Calculated properties

Q: What does r2SCAN meta-GGA give for SrGeAs2O8 [C2/m]?
A: The density is 4.617 g/cm^3, the mean nearest-neighbour distance is 1.770 Å, the unit-cell parameter a is 7.983 Å, the lattice constant b is 5.335 Å, the c lattice constant is 7.415 Å and the lattice parameter β (conventional cell) is 93.97 degrees.

Task: estimate the r2SCAN meta-GGA result for Hg4ZnSTe4 [Cm].
Answer: density 7.351 g/cm^3, mean nearest-neighbour distance 2.650 Å, unit-cell parameter a 14.85 Å, lattice constant b 4.496 Å, c lattice constant 10.96 Å and lattice parameter β (conventional cell) 119.4 degrees

Task: estimate the r2SCAN meta-GGA result for Ni3Cu [I4/mmm].
Answer: density 9.290 g/cm^3, mean nearest-neighbour distance 2.471 Å, unit-cell parameter a 3.506 Å, c lattice constant 6.967 Å and average Ni-site bond length (12 nearest neighbors) 2.474 Å

Q: What does r2SCAN meta-GGA give for Sr8RuIr3 [Pm-3m]?
A: The density is 6.080 g/cm^3, the mean nearest-neighbour distance is 3.125 Å, the unit-cell parameter a is 7.221 Å, the avg. distance from Ir to its 8 NNs is 3.124 Å and the avg. distance from Ru to its 8 NNs is 3.135 Å.

Q: What does r2SCAN meta-GGA give for Sc2O2Se [P-3m1]?
A: The density is 4.660 g/cm^3, the mean nearest-neighbour distance is 2.264 Å, the unit-cell parameter a is 3.580 Å, the c lattice constant is 6.451 Å and the average Sc-site bond length (4 nearest neighbors) is 2.127 Å.

Task: estimate the r2SCAN meta-GGA result for Ti2VBi [P4/mmm].
Answer: density 8.325 g/cm^3, mean nearest-neighbour distance 2.783 Å, unit-cell parameter a 3.453 Å, c lattice constant 5.951 Å and average V-site bond length (10 nearest neighbors) 2.828 Å

Task: estimate the rVV10 result for LiMnCl6 [C2/m].
Answer: density 2.576 g/cm^3, mean nearest-neighbour distance 2.302 Å, unit-cell parameter a 5.961 Å, lattice constant b 10.45 Å, c lattice constant 6.117 Å and lattice parameter β (conventional cell) 111.7 degrees

Q: What does HSE06 hybrid DFT give for AgHg2BSe2S2 [Pmn2_1]?
A: The density is 6.861 g/cm^3, the mean nearest-neighbour distance is 2.201 Å, the unit-cell parameter a is 8.077 Å, the lattice constant b is 6.786 Å, the c lattice constant is 6.552 Å and the average S nearest-neighbor distance is 1.918 Å.

Q: What does r2SCAN meta-GGA give for HgSnAs2 [I-42d]?
A: The density is 6.828 g/cm^3, the mean nearest-neighbour distance is 2.640 Å, the unit-cell parameter a is 6.147 Å, the c lattice constant is 12.08 Å and the average Hg-site bond length (4 nearest neighbors) is 2.658 Å.

Task: estimate the r2SCAN meta-GGA result for Lu2O2S [P-3m1].
Answer: density 8.952 g/cm^3, mean nearest-neighbour distance 2.331 Å, unit-cell parameter a 3.700 Å, c lattice constant 6.479 Å and average S-site bond length (6 nearest neighbors) 2.815 Å
In experiments on it, the density is 9.02 g/cm³ (hexagonal) and a = 3.709, c = 6.486 Å (La2O3 type).

Task: estimate the r2SCAN meta-GGA result for Si3P4 [Fd-3m].
Answer: density 2.893 g/cm^3, mean nearest-neighbour distance 2.317 Å, unit-cell parameter a 9.850 Å and avg. distance from Si to its 4 NNs 2.347 Å

Q: What does GGA-PBEsol give for YScAg2 [P4/mmm]?
A: The density is 6.847 g/cm^3, the mean nearest-neighbour distance is 3.020 Å, the avg. distance from Y to its 8 NNs is 3.020 Å and the avg. distance from Sc to its 8 NNs is 3.020 Å.

Q: What does r2SCAN meta-GGA give for NbRu2In [Fm-3m]?
A: The density is 10.68 g/cm^3, the mean nearest-neighbour distance is 2.745 Å, the unit-cell parameter a is 6.340 Å and the average Nb-site bond length (8 nearest neighbors) is 2.745 Å.

Q: What does r2SCAN meta-GGA give for SrInGaSe4 [I222]?
A: The density is 4.917 g/cm^3, the mean nearest-neighbour distance is 2.574 Å, the unit-cell parameter a is 6.502 Å, the lattice constant b is 7.791 Å, the c lattice constant is 7.841 Å and the avg. distance from In to its 4 NNs is 2.599 Å.

Task: estimate the r2SCAN meta-GGA result for Y3PtGa3Si2 [P-62m].
Answer: density 6.963 g/cm^3, mean nearest-neighbour distance 2.742 Å, unit-cell parameter a 6.899 Å, c lattice constant 4.207 Å and average Pt-site bond length (9 nearest neighbors) 2.742 Å

Q: What does GGA-PBEsol give for YPtGe [P6_3mc]?
A: The density is 10.25 g/cm^3, the mean nearest-neighbour distance is 2.683 Å, the unit-cell parameter a is 4.355 Å, the c lattice constant is 7.036 Å and the average Pt-site bond length (3 nearest neighbors) is 2.523 Å.

Q: What does r2SCAN meta-GGA give for Ag3BiTe4 [I4/mmm]?
A: The density is 7.935 g/cm^3, the mean nearest-neighbour distance is 2.952 Å, the unit-cell parameter a is 6.049 Å, the c lattice constant is 11.93 Å and the average Ag-site bond length (6 nearest neighbors) is 3.001 Å.

Q: What does r2SCAN meta-GGA give for scheelite-type scandium vanadate?
A: The density is 4.249 g/cm^3, the mean nearest-neighbour distance is 1.804 Å, the unit-cell parameter a is 4.851 Å, the c lattice constant is 10.62 Å and the average Sc-site bond length (8 nearest neighbors) is 2.228 Å.
Measurements on ScVO4 (I41/amd) find a density of 3600 kg/m³.

Task: estimate the r2SCAN meta-GGA result for Cu2HgSnSe2STe [Cm].
Answer: density 6.317 g/cm^3, mean nearest-neighbour distance 2.423 Å, unit-cell parameter a 8.327 Å, lattice constant b 8.332 Å, c lattice constant 7.083 Å and lattice parameter β (conventional cell) 125.2 degrees

Task: estimate the r2SCAN meta-GGA result for TiNiCo4 [F-43m] (remark: doubtful).
Answer: density 8.030 g/cm^3, mean nearest-neighbour distance 2.453 Å, unit-cell parameter a 6.567 Å and average Ni-site bond length (16 nearest neighbors) 2.752 Å

Q: What does r2SCAN meta-GGA give for NiInGe [F-43m]?
A: The density is 7.843 g/cm^3, the mean nearest-neighbour distance is 2.567 Å, the unit-cell parameter a is 5.929 Å and the average In-site bond length (4 nearest neighbors) is 2.567 Å.

Task: estimate the GGA-PBEsol result for Cs2AuCdI [P4/nmm] (under 8 GPa).
Answer: density 7.871 g/cm^3, mean nearest-neighbour distance 3.154 Å, shortest Au–neighbor distance in the first coordination shell 2.768 Å, longest Au–neighbour distance in the first coordination sphere 2.768 Å and ΔV/V0 -33.98 %

Task: estimate the r2SCAN meta-GGA result for Pt4AlGa3Ge4 [P-43m] (uniaxially strained by -2% along [001]).
Answer: density 10.30 g/cm^3, mean nearest-neighbour distance 2.566 Å, shortest Al–neighbor distance in the first coordination shell 2.542 Å, longest Al–neighbour distance in the first coordination sphere 2.542 Å and average lateral strain 0.867 %

Task: estimate the HSE06 hybrid DFT result for SrCaPb2TeSe3 [Pm].
Answer: density 6.131 g/cm^3, mean nearest-neighbour distance 3.067 Å, unit-cell parameter a 7.643 Å, lattice constant b 4.422 Å, c lattice constant 7.690 Å and lattice parameter β (conventional cell) 109.1 degrees

Task: estimate the r2SCAN meta-GGA result for NbVPt2 [P4/mmm].
Answer: density 14.68 g/cm^3, mean nearest-neighbour distance 2.739 Å, unit-cell parameter a 3.874 Å, c lattice constant 4.026 Å and average V-site bond length (12 nearest neighbors) 2.775 Å

Task: estimate the r2SCAN+rVV10 result for PtAlF6 [C2/m].
Answer: density 5.818 g/cm^3, mean nearest-neighbour distance 1.832 Å, unit-cell parameter a 4.975 Å, c lattice constant 4.919 Å, lattice parameter β (conventional cell) 106.5 degrees and average Al-site bond length (6 nearest neighbors) 1.819 Å

Task: estimate the r2SCAN meta-GGA result for WVC2 [P31m].
Answer: density 10.25 g/cm^3, mean nearest-neighbour distance 2.022 Å, unit-cell parameter a 5.096 Å, c lattice constant 5.593 Å and average distance from the V site to its first coordination shell 2.060 Å

Task: estimate the r2SCAN meta-GGA result for La3As2P [P-3m1].
Answer: density 5.667 g/cm^3, mean nearest-neighbour distance 3.071 Å, unit-cell parameter a 4.354 Å, c lattice constant 10.67 Å and average P-site bond length (6 nearest neighbors) 3.051 Å

Task: estimate the r2SCAN meta-GGA result for KRbLaYTe3S [Pm].
Answer: density 4.393 g/cm^3, mean nearest-neighbour distance 3.097 Å, unit-cell parameter a 7.823 Å, lattice constant b 4.502 Å, c lattice constant 8.748 Å and lattice parameter β (conventional cell) 109.7 degrees

Task: estimate the r2SCAN meta-GGA result for TiW2 [Cmme].
Answer: density 14.20 g/cm^3, mean nearest-neighbour distance 2.730 Å, unit-cell parameter a 3.159 Å, lattice constant b 4.520 Å, c lattice constant 13.61 Å and average Ti-site bond length (14 nearest neighbors) 2.983 Å

Q: What does GGA-PBEsol give for Ba4Zn3Bi3 [Cm]?
A: The density is 6.737 g/cm^3, the mean nearest-neighbour distance is 2.986 Å, the unit-cell parameter a is 8.833 Å, the lattice constant b is 10.30 Å, the c lattice constant is 8.007 Å and the lattice parameter β (conventional cell) is 111.7 degrees.

Task: estimate the r2SCAN meta-GGA result for Ti4Cd3 [P6/mmm] (remark: doubtful).
Answer: density 6.695 g/cm^3, mean nearest-neighbour distance 2.678 Å, unit-cell parameter a 5.394 Å, c lattice constant 5.204 Å and average Cd-site bond length (12 nearest neighbors) 2.931 Å